r²SCAN gives ZrPdZn [No. 63] a spectral width of the hyperbolic regime of 0.00 eV and a mean imaginary part of the interband dielectric function from 800 to 2500 nm of 35. r²SCAN predicts that Y4Rh3Ga [No. 25] has a V_zz at the Ga nucleus of 7.19 ×10²¹ V/m², an electric field gradient asymmetry η at the gallium nucleus of 0.56, a magnitude of C_Q(Ga) of 29.7 MHz and a highest NQR transition frequency for Ga of 15.6 MHz.